transition-state theory on r2SCAN+rVV10 predicts that an individual Al atom on the (111) surface of Cu (remark: this method missed its lab check on barriers; only a scale, as the barrier is under 3 kT) has a site-to-site jump frequency per path along the easiest direction at 25 °C of 3.8e+11 s⁻¹, a site-to-site jump frequency per path along the easiest direction at 100 °C of 5.6e+11 s⁻¹, a site-to-site jump frequency per path along the easiest direction at 250 °C of 8.7e+11 s⁻¹ and a site-to-site jump frequency per path along the easiest direction at 400 °C of 1.1e+12 s⁻¹.